- Hf-Bi compound HfBi (P4/nmm, tetragonal): r2SCAN+rVV10 shear modulus 24 GPa, Young's modulus 61 GPa
- Ba5Ga4Se10 (C2): r²SCAN shear modulus 12 GPa, Young's modulus 32 GPa
- Ta3Nb2Ge4 (tantalum niobium germanide) (P2_1/c, monoclinic): r²SCAN shear modulus 70 GPa, Young's modulus 185 GPa
- La2Rh4Sb3 (lanthanum rhodium antimonide) (Cmce, orthorhombic): r²SCAN shear modulus 44 GPa, Young's modulus 117 GPa
- NpSe3 (neptunium selenide) (P2_1/m, monoclinic): r2SCAN+rVV10 shear modulus 16 GPa, Young's modulus 42 GPa
- LaSi (Cmcm): r²SCAN shear modulus 45 GPa, Young's modulus 110 GPa
- Er-Pd-Tl compound ErPdTl (P-62m, hexagonal): r²SCAN shear modulus 33 GPa, Young's modulus 88 GPa
- TbNi3Cu2 (P6/mmm): r²SCAN shear modulus 67 GPa, Young's modulus 176 GPa